We ran DFT-r2SCAN on the Vac_Si⁰ defect in SrMo2Si2C (P4/mmm) (24-site supercell) and found that its average DOS within approximately ±0.4 eV of the Fermi level is 0.448 states/eV per atom. When the Vac_Cu⁰ defect (site 2 of 2) in Ba-Ni-Cu compound BaNiCu2 (R3m) (32-site supercell) is calculated with DFT-r2SCAN, the average outward displacement of the defect's nearest neighbors is 0.006 angstrom and the maximum change in position of a host atom is 0.279 angstrom. We ran r²SCAN+D3(BJ)-ATM+SOC on the Vac_Ta⁰ defect (site 4 of 5) in zirconium tantalum carbide (Zr3Ta5C8) (Cm) (48-site supercell) and found that its average DOS within approximately ±0.4 eV of the Fermi level is 0.246 states/eV per atom. When Al substituting for Mg in MgNi4P2 (P42/mnm) (1 in 4) is calculated with r²SCAN+SOC, the average DOS within approximately ±0.4 eV of the Fermi level is 0.506 states/eV per atom. When the Pt_Pd defect in Y-Ir-Pd-Al compound Y3IrPd2Al3 (P31m) (1-in-6 replacement) is calculated with DFT-PBEsol, the substitution energy E_sub is -0.75 eV. We ran DFT-HSE06 on the Au_Pt defect in Pt-Ni-Cu compound Pt2Ni3Cu5 (P-6m2) (x_Au = 25%) (remark: doubtful) and found that its spin polarization near the Fermi level is 5.08 %. When the Mg-Ti-Ni compound MgTiNi (P4/nmm) is calculated with DFT-PBEsol, the elastic tensor component C33 is 95.48 GPa, the elastic tensor component C44 is 52.66 GPa, the Poisson's ratio νH in the Hill approximation is 0.274, the aggregate compressional wave velocity VP is 5.413 km/s, the polycrystalline transverse sound velocity is 3.020 km/s and the Debye temperature from elastic constants is 402.1 K. When a (11-20) slab of LaAuAsH (P3m1) (10.8 Å thick) is calculated with DFT-PBEsol (remark: doubtful: the gap is so narrow that the bands may be crossed or inverted), the theoretical band-gap energy is 0.02 eV. When calcium aluminum iron oxide (Ca6AlFeO2) (Fm-3m) is calculated with DFT-r2SCAN, the formation enthalpy is -1.13 eV atom⁻¹. We ran r²SCAN0 on the O_i⁰ defect in lithium niobium oxide (Li3NbO4) (Pmn2_1) (32-site supercell) and found that its theoretical max. energy gap near EF is 7.135 eV and its theoretical energy gap between occupied and unoccupied states is 7.135 eV. When a (10-10) slab of scandium gallium germanide (Sc3Ga4Ge2) (P-62m) (11.9 Å thick) is calculated with DFT-PBEsol, the surface energy σ is 1.08 J m-2. When the P_S defect (site 3 of 3) in W3MoS3Te5 (P1) (1-in-6 replacement) is calculated with r²SCAN+rVV10, the substitution energy E_sub is 1.38 eV. We ran HSEsol on Ti8Si2CN3 (Cm) and found that its cell volume per atom is 11.8 Å³ per atom. We ran DFT-PBEsol on nickel gold antimonide (NiAu2Sb6) (P-31m) and found that its cell volume per atom is 24.2 Å³ per atom. When the (001) surface of Hf2TiO6 (P42/mnm) (4.7 Å film) is calculated with DFT-r2SCAN, the surface energy σ is 2.68 J m-2. We ran DFT-HSE06 on Fe3Co5Pd2 (P3m1) and found that its average DOS within approximately ±0.4 eV of the Fermi level is 0.387 states/eV per atom, its spin polarization near the Fermi level is -42.07 % and its largest on-site spin moment is 3.296 μB. When a (101) slab of niobium boride (Nb3B2) (P4/mbm) (4.3 Å thick) is calculated with DFT-PBEsol, the average DOS within approximately ±0.2 eV of the Fermi level is 0.677 states/eV per atom. When Ag substituting for Zn in ZnInGa3 (P1) (1 in 5) is calculated with r²SCAN+SOC (remark: doubtful: it includes the strain energy of another functional's geometry), the substitution energy E_sub is -0.07 eV. When the As_P defect in MgCrP2O7 (C2) (x_As = 25%) is calculated with B3LYP, the theoretical max. energy gap near EF is 3.830 eV, the theoretical energy gap between occupied and unoccupied states is 3.830 eV, the total magnetization of the cell is 8 μB and the largest on-site spin moment is 3.373 μB. We ran DFT-r2SCAN on the Cl_O defect in strontium magnesium rhodium oxide (Sr2MgRhO6) (R-3) (1-in-18 replacement) (remark: not the ground state) and found that its average DOS within approximately ±0.4 eV of the Fermi level is 0.242 states/eV per atom, its spin polarization near the Fermi level is -86.41 %, its total magnetization of the cell is 8 μB and its largest on-site spin moment is 1.249 μB. When a (100) film of Ti-Ni-Al compound TiNi2Al5 (~8 Å thick, indexed on the ordered crystal's axes) is calculated with DFT-HSE06, the average DOS within approximately ±0.2 eV of the Fermi level is 0.367 states/eV per atom. When the (100) surface of Cu8Si (I4/mmm) (7.5 Å film) is calculated with PET-OMat-S (machine-learned potential), the surface energy σ is 1.61 J m-2. We ran DFT-PBEsol on a (010) slab of Ti-Al compound TiAl (Pmma) (13.5 Å thick) and found that its work function φ is 4.03 eV. We ran r²SCAN+SOC on the Au-Ag-Zn compound Au2AgZn4 (R-3m) (remark: doubtful: it includes the strain energy of another functional's geometry) and found that its formation enthalpy is -0.18 eV atom⁻¹.